## Mg8Ir2Ga (C2/m)
DFT (r2SCAN) results
400–700 nm absorption cross section per volume of a sphere in water in the small-particle limit: 14 μm²/μm³
700–1350 nm absorption cross section per volume of a sphere in water in the small-particle limit: 3.7 μm²/μm³

## TiPt14Cu (P4/mmm)
DFT (r2SCAN) results
400–700 nm absorption cross section per volume of a sphere in water in the small-particle limit: 11 μm²/μm³
700–1350 nm absorption cross section per volume of a sphere in water in the small-particle limit: 2.4 μm²/μm³

## CrCo2ZnN (P4/mmm)
DFT (r2SCAN) results
400–700 nm absorption cross section per volume of a sphere in water in the small-particle limit: 16 μm²/μm³
700–1350 nm absorption cross section per volume of a sphere in water in the small-particle limit: 4.5 μm²/μm³

## La3Zn3Ga8 (C2/m)
DFT (r2SCAN) results
400–700 nm absorption cross section per volume of a sphere in water in the small-particle limit: 12 μm²/μm³
700–1350 nm absorption cross section per volume of a sphere in water in the small-particle limit: 4.0 μm²/μm³

## LiZrPt (Cmcm)
DFT (r2SCAN) results
400–700 nm absorption cross section per volume of a sphere in water in the small-particle limit: 21 μm²/μm³
700–1350 nm absorption cross section per volume of a sphere in water in the small-particle limit: 6.0 μm²/μm³

## La3Ni2PdSn3 (P-62m)
DFT (r2SCAN) results
400–700 nm absorption cross section per volume of a sphere in water in the small-particle limit: 13 μm²/μm³
700–1350 nm absorption cross section per volume of a sphere in water in the small-particle limit: 3.8 μm²/μm³

## CaNi3B2 (P6422)
DFT (r2SCAN) results
400–700 nm absorption cross section per volume of a sphere in water in the small-particle limit: 20 μm²/μm³
700–1350 nm absorption cross section per volume of a sphere in water in the small-particle limit: 5.7 μm²/μm³

## HfNbSnB (P-3m1)
DFT (r2SCAN) results
400–700 nm absorption cross section per volume of a sphere in water in the small-particle limit: 12 μm²/μm³
700–1350 nm absorption cross section per volume of a sphere in water in the small-particle limit: 5.5 μm²/μm³